Calculated properties

Si–N bond-breaking reaction between HF₂⁻ and a cluster mimicking silicon nitride (Si(OH)₃-NHSiH₃) under aqueous conditions, 3 added explicit waters, c(etchant) = 1 mol/L, along the associative path
functional: DLPNO-CCSD(T)/CBS//B3LYP-D4 plus ωB97M-V/SMD solvation
remark: this method missed its lab check; ωB97M-V's Si-N barriers are far below those from measured etch rates
Gibbs energy of activation at 25 °C taken as the largest increase from the reactants or any preceding minimum: 64.3 kJ mol⁻¹
lg(k/s⁻¹) per bond from Eyring theory at 25 °C and c(etchant) = 1 mol/L: 1.5

the aqueous cleavage of the Zr-O bond of Zr(OH)2F-OZr(OH)3 (a cluster model of ZrO2) by OH⁻, 3 further explicit waters, etchant at 1 mol/L, hydrolysis
functional: PBE0-D3(BJ)/SMD//B3LYP-D4
remark: this method missed its lab check; the metal has fewer neighbors than in many solids, so may react far more easily than its film; the metal may hold too few waters; ωB97M-V's barriers on metals are below measured ones; forms with a further bridge, which can be much lower, were left out
Gibbs energy of activation at 25 °C taken as the largest increase from the reactants or any preceding minimum: 46.3 kJ mol⁻¹
lg(k/s⁻¹) per bond from Eyring theory at 25 °C and c(etchant) = 1 mol/L: 4.7

the aqueous cleavage of the Si-Si bond of Si(SiH3)2(OH)-SiH3 (a cluster model of silicon) by HF2⁻ with NH4⁺, 3 further explicit waters, etchant at 1 mol/L, its parts already together, associative path
functional: PBE0-D3(BJ)/SMD//B3LYP-D4
remark: this method missed its lab check
Gibbs energy of activation at 25 °C taken as the largest increase from the reactants or any preceding minimum: 91.2 kJ mol⁻¹
log10(k_Eyring/s⁻¹) per bond at 25 °C with 1 mol/L pre-associated etchant: -3.2

SiH₂(GeH₃)-H + CH3CO3H reaction in water (Si-H bond oxidation, SiGe cluster model), extra explicit H2O: 3, etchant: 1 M, path: alternative to the lowest found, mechanism: one-step oxidation
functional: ωB97M-V/SMD//B3LYP-D4
remark: this method missed its lab check; probably too high, as this functional overestimates saddles with a long O-O bond
Gibbs energy of activation at 25 °C taken as the largest increase from the reactants or any preceding minimum: 150.4 kJ mol⁻¹